DFT results

HSE06+D3 predicts that B10 Bi5 O24 Tl1 (P21, monoclinic) has a computed band gap of 3.42 eV.
r2SCAN+rVV10 predicts that Na1 O3 Te1 (R3, rhombohedral) has an average volume per atom of 12.4 Å³/atom.
r²SCAN predicts that BaAcSiO3N (Pnma) has a D_calc of 6.97 g/cm^3 and an atomisation energy per atom of 6.24 eV atom⁻¹.
r²SCAN gives a (10-12)-oriented surface of As2 Rh1 Y2 (P63/mmc, hexagonal) an E_surf of 1.12 J/m2.
r²SCAN gives Hf7 N6 O6 Yb1 (Pa-3, cubic) a ΔH_f of -2.74 eV atom⁻¹.
r²SCAN predicts that Al2 Ge2 Sr1 Te3 Y2 (R3m, rhombohedral) has a B_0 of 28 GPa.
GGA-PBEsol predicts that Ta17 Zn5 (P2/m, monoclinic) has an average volume per atom of 16.9 Å³/atom.
HSE predicts that Be1 Ga2 N4 Si1 (Pc, monoclinic) has a computed direct band gap of 5.08 eV.
r²SCAN predicts that a (110)-oriented surface of Ga5 Ir1 Re1 Si1 (C2/m, monoclinic) has an E_surf of 1.06 J/m2.
r2SCAN+rVV10 gives NdBi15SbOSe10 (Pm) a ΔH_f of -0.48 eV atom⁻¹.
r²SCAN predicts that Al1 Ti6 Zn1 (P-6m2, hexagonal) has a D_calc of 4.79 g/cm^3, a decomposition energy (negative if stable) of 20 meV per atom, an atomisation energy per atom of 4.34 eV atom⁻¹ and a DOS at the Fermi level of 0.75 per eV per atom.
r2SCAN+rVV10 gives the (01-13) surface of GeSb2Br2 (P-3m1) an E_surf of 0.36 J/m2.
r²SCAN gives Al3 Cu1 (P4/mmm, tetragonal) an average volume per atom of 14.6 Å³/atom.
r2SCAN+rVV10 predicts that Mg3 O12 Si4 (Cc, monoclinic) has a D_calc of 2.74 g/cm^3, a decomposition energy (negative if stable) of 118 meV per atom and an atomisation energy per atom of 5.93 eV atom⁻¹.
r2SCAN+rVV10 gives a (110)-oriented surface of As3 Os2 Se1 (C2/m, monoclinic) an E_surf of 1.29 J/m2.
r²SCAN gives Al2 Ca1 Ni3 (P4/nmm, tetragonal) a B_0 of 47 GPa.
r2SCAN+rVV10 gives K2 Mg6 Na1 O12 Rb1 Sn2 (C2/m, monoclinic) an average volume per atom of 11.6 Å³/atom.
r²SCAN gives the (001) surface of EuB2O4 (Pbcn) an ionisation energy of 1.58 eV.
r²SCAN gives Sr1 Te2 Y1 (R-3m, rhombohedral) an average volume per atom of 32.8 Å³/atom.
r2SCAN+rVV10 gives Hg1 O1 S1 (R-3m, rhombohedral) a ΔH_f of -0.69 eV atom⁻¹.
r²SCAN gives Cu4 O16 Ta1 W3 (P1, triclinic) (remark: the magnetic order is undecided) a largest site-resolved magnetic moment of 0.88 μB, a saturation magnetisation μ_0M_s of 0.04 T, an absolute DOS spin polarization at E_F of 95 % and an E(lowest non-FM order) − E(FM) of -8 meV per magnetic atom.
r²SCAN predicts that LaBe2PN4 (P3121) has a computed band gap of 3.18 eV.
r²SCAN predicts that Hf1 N2 Sn2 Zr2 (R-3m, rhombohedral) has an average volume per atom of 16.6 Å³/atom.
r²SCAN predicts that BaTiN2 (Pbca) has a shear elastic modulus of 42 GPa and a Young modulus of 110 GPa.
r²SCAN predicts that Al1 Ir1 O4 (Cmmm, orthorhombic) has an area-averaged γ of the equilibrium crystal shape (ECS) of 1.45 J/m2, an area fraction of the dominant facet family in the Wulff shape of 42 %, a flatness of the equilibrium crystal habit of 1.88, a degree of elongation of the equilibrium particle shape of 1.01 and a ΔE_f (5 nm particle) of -1.711 eV atom⁻¹.
r²SCAN predicts that Mo1 Pd2 (P2/m, monoclinic) has an average volume per atom of 15.0 Å³/atom.
r²SCAN predicts that Au1 Hf15 Nb1 O48 Ti7 (Cmm2, orthorhombic) has a D_calc of 7.86 g/cm^3, a decomposition energy (negative if stable) of 71 meV per atom and an atomisation energy per atom of 7.23 eV atom⁻¹.
r2SCAN+rVV10 gives Cd1 Cu2 Se2 Sn1 Te2 (Fmm2, orthorhombic) a net spin moment of 0.00 μ_B/atom.
r²SCAN predicts that a (051)-oriented surface of As3 Co1 Fe2 Ta2 Ti1 (Imm2, orthorhombic) (non-spin-polarized) (remark: may be polar) has an E_surf of 2.33 J/m2.
r2SCAN+rVV10 gives Ba2 F5 Tl1 (R3m, rhombohedral) a ΔH_f of -3.60 eV atom⁻¹.
r²SCAN gives a (011)-oriented surface of Cu8 Os1 Se12 Si3 (P1, triclinic) (remark: may be polar) an E_surf of 0.36 J/m2.
HSEsol gives Al2 Hf2 Li1 Lu1 O12 Y2 (I-42d, tetragonal) a computed band gap of 6.49 eV.